Calculated properties

At the G₀W₀@r2SCAN (with r2SCAN's spin-orbit coupling added) level, SeO2 in P212121 shows a calculated smallest direct gap from G0W0 with spin-orbit coupling of 5.19 eV and a calculated ΔE_g (direct minus fundamental, SOC-corrected G0W0) of 0.09 eV.

At the r2SCAN+U level, the (110) surface of Ca4V2O9 in P-1 shows an ionization energy of 6.86 eV.

According to DFT-r2SCAN, FeAlSi in Fdd2 has a formation energy with respect to competing phases of 116 meV/atom and a DOS(E_F) of 0.20 per eV per atom.

According to evGW0, RbLi4AsI2 in P4/mmm has a calculated electronic band gap of 3.45 eV.